Calculated properties

InHfS3Cl (Pmma) | r2SCAN+rVV10 | volume per atom 23 Å³ per atom
Hf₆IrAl₂ (P6̄2m) | PBEsol, at 300 K with vibrations | PBEsol volume at 300 K including vibrational effects 19.74 Å³ per atom
ZrTiInN (P-3m1) | r2SCAN meta-GGA | calculated electronic band gap 0.0 eV
B2 ScIr (Pm-3m) | DFT (PBEsol) | electron-phonon resistivity at 300 K 3 μΩ-cm
CsAu₃Zn₄ (P4/mmm) | r2SCAN meta-GGA | heat of formation -0.2 eV atom⁻¹
CsZn₂AsH₂ (P3̄m1) | derived from G₀W₀@r2SCAN (with r2SCAN's spin-orbit coupling added) | calculated absolute offset from 1.7 eV of the G₀W₀ energy gap Eg including spin-orbit interaction 0.07 eV
TiNb4In (Cmmm) | DFT (PBEsol) | volume per atom 18 Å³ per atom
Ti₃PO₂ (P3̄m1) | r2SCAN meta-GGA | spectral width of the hyperbolic region 0.00 eV | chroma in the L*a*b* color space 8 | color coordinate L* 85 | redness (a*) 0.00 | yellowness (b*) 8 | smallest principal value of ħω_p 2.22 eV
SrRuZnH6 (R3m) | r2SCAN meta-GGA | calculated electronic band gap 2.5 eV
Re₃N (P6̄m2) | r2SCAN meta-GGA | heat of formation -0.1 eV atom⁻¹
Cs2Li3MgAs2 (P3m1) | r2SCAN meta-GGA | ρ_calc 2.94 g cm⁻³ | D(EF) 0.334 per eV per atom
LuCo₂B₂ (I4/mmm) | DFT (PBEsol) | electron-phonon resistivity at 300 K 12 μΩ-cm
MgHg₂Cd₂Te₅ (I4̄m2) | r2SCAN meta-GGA | total (electronic + ionic) dielectric constant 14
YAlSi (P6̄m2) | r2SCAN meta-GGA | ρ_calc 3.97 g cm⁻³ | decomposition energy (negative if stable) 8 meV per atom | cohesive energy 4.79 eV atom⁻¹ | D(EF) 0.12 per eV per atom
SrCd₂As₂ (P3̄m1) | r2SCAN+rVV10 | magnetic moment per atom 0.0 μ_B/atom
KNaBe₂F₆ (Cm) | r2SCAN+rVV10 (remark: without LO-TO splitting) | highest optical phonon frequency at Γ 937 cm^-1
CoGe (P6̄2m) | phonons alone in PBEsol, at 300 K | electron λ_mfp(300 K) 19.1 nm
YHSe (P6₃/mmc), carriers: holes | full matrix elements in PBEsol, on HSE06's bands | full-matrix-element hole mobility 220 cm²/(V s)
Tl₂Ge₂Te₃ (C2) | r2SCAN+rVV10 | heat of formation -0.1 eV atom⁻¹
Sr₃W₂O₉ (C2/c) | r2SCAN meta-GGA | volume per atom 13 Å³ per atom
Zr₅CdBi₃ (P6₃/mcm) | a learned potential, Reuss's bound at 300 K, on a structure that the potential relaxed and DFT didn't | Reuss-averaged bulk modulus BR at 300 K (ML potential) 105.8 GPa
ilmenite-type CaPbO₃ | r2SCAN meta-GGA | volume per atom 14 Å³ per atom
HoScB₄ (P6/mmm) | r2SCAN meta-GGA | heat of formation -0.8 eV atom⁻¹
CaPtAl₆ (P4/mmm) | DFT (PBE) | magnetic moment per atom 0.0 μ_B/atom
Ti₂GaN (P6₃/mmc) | r2SCAN meta-GGA | e-ph-limited resistivity at 300 K, minimised over current direction 21.00 μΩ-cm
AgGaAl₆ (R3̄m) | r2SCAN meta-GGA | calculated electronic band gap 0.0 eV
Ta₆AuAl (Pm3̄) | r2SCAN meta-GGA | ρ_calc 15.53 g cm⁻³ | decomposition energy (negative if stable) 54 meV per atom | cohesive energy 6.96 eV atom⁻¹ | D(EF) 1.39 per eV per atom
Zn₇Se₅Br₄ (I4̄m2) | r2SCAN+rVV10 | volume per atom 25 Å³ per atom
KCuP (P6̄m2) | phonons alone in PBEsol, at 300 K | electron λ_mfp(300 K) 4.6 nm
YPtGe (Pnma) | r2SCAN meta-GGA | volume per atom 19 Å³ per atom
RbK2Tl2Cl5 (Immm) | r2SCAN+rVV10 | volume per atom 32 Å³ per atom
Ca(SCN)2 (C2/c) | r2SCAN meta-GGA | heat of formation -0.5 eV atom⁻¹